* Mg$_{5}$BaAs$_{4}$ (space group P$\bar{3}$m1, trigonal): r2SCAN meta-GGA rms displacement at 298 K (Ba, c) 0.099 Å, rms displacement at 298 K (Ba, perpendicular to c) 0.096 Å, rms displacement at 298 K (Mg, c) 0.112 Å, rms displacement at 298 K (Mg, perpendicular to c) 0.117 Å, rms displacement at 298 K (As, c) 0.092 Å, rms displacement at 298 K (As, perpendicular to c) 0.093 Å
* ZnAlVO4 (space group Imma): r²SCAN+U rms displacement at 298 K (V, a) 0.061 Å, rms displacement at 298 K (V, b) 0.058 Å, rms displacement at 298 K (V, c) 0.056 Å, rms displacement at 298 K (O, a) 0.065 Å, rms displacement at 298 K (O, b) 0.068 Å, rms displacement at 298 K (O, c) 0.068 Å